LAK on r²SCAN geometries predicts that C2/m β-Ga$_2$O$_3$ with 1.67% P substitution on the Ga sublattice (6.3×10²⁰ dopants/cm³) (periodic array of neutral dopants, site beside 4 O, at the undoped r2SCAN lattice, site symmetry m, no spin-orbit coupling) (remark: the same calculation in HSE06 missed its lab check) has a Burstein–Moss shift of the undoped host at the same electron concentration in the rigid-band approximation of 1.204 eV, an optical effective mass of the undoped host in the rigid-band approximation at the same electron concentration of 0.457 mₑ and an unscreened ħω_p (undoped host, rigid bands, same electron concentration) of 1.96 eV.

TASK on r²SCAN geometries predicts that H-substituted rutile GeO$_2$ (P42/mnm) ([H] = 1.5×10²¹ cm⁻³, 2.08% of O sites) (periodic array of neutral dopants, at the undoped r2SCAN lattice, no spin-orbit coupling) (remark: the same calculation in HSE06 missed its lab check; dopant states pin the Fermi level, so the carrier count is an estimate) has a Burstein–Moss shift of the undoped host at the same electron concentration in the rigid-band approximation of 0.818 eV, an optical effective mass of the undoped host in the rigid-band approximation at the same electron concentration of 0.402 mₑ and an unscreened ħω_p (undoped host, rigid bands, same electron concentration) of 1.36 eV.

TASK on r²SCAN geometries gives Li-doped ZnTe (F-43m, 5.6×10²⁰ cm⁻³, 3.12% of Zn sites substituted) (periodic array of neutral dopants, at the undoped r2SCAN+rVV10 lattice, no spin-orbit coupling) (remark: the same calculation in HSE06 missed its lab check) a Burstein–Moss shift of the undoped host at the same hole concentration in the rigid-band approximation of 0.281 eV, a plasma effective mass of holes (undoped host, rigid bands, same carrier density) of 0.518 mₑ and an unscreened free-carrier plasma energy from rigid emptying of the undoped host's valence bands to the same hole concentration of 1.22 eV.

TASK on r²SCAN geometries predicts that InN (P63mc) with S on 6.25% of the N sites (2.0×10²¹ cm⁻³) (periodic array of neutral dopants, at the undoped r2SCAN lattice, no spin-orbit coupling) (remark: the same calculation in HSE06 missed its lab check) has a Burstein–Moss shift of the undoped host at the same electron concentration in the rigid-band approximation of 2.334 eV, an optical effective mass of the undoped host in the rigid-band approximation at the same electron concentration of 0.525 mₑ and an unscreened ħω_p (undoped host, rigid bands, same electron concentration) of 2.30 eV.